hafnium niobium indium carbide (HfNbInC) (space group P$\bar{3}$m1, trigonal), neutral carbon vacancy (next to 6 Nb), 32-atom cell by r2SCAN meta-GGA → density of states within about 0.4 eV of the Fermi energy 0.466 states/eV per atom
silver gallium sulfide (Ag$_2$GaS$_3$) (space group Cc, monoclinic), (0 1 0)-oriented surface, 12.0 Å film by r2SCAN-L (remark: doubtful: it includes the strain energy of another functional's geometry) → E$_{surf}$ 0.45 J m⁻²